First-principles data

Task: estimate the r2SCAN meta-GGA result for tetragonal AgIn3As2S2 (space group P-4m2, #115).
Answer: density 5.21 g/cm³, energy above competing phases 27 meV/atom and cohesive energy 3.18 eV/atom

Q: What does DFT (PBE) give for BaCu2P4 (space group I4/mmm)?
A: The density is 4.77 g/cm³, the cohesive energy is 3.72 eV/atom and the states at Fermi level is 0.29 per eV per atom.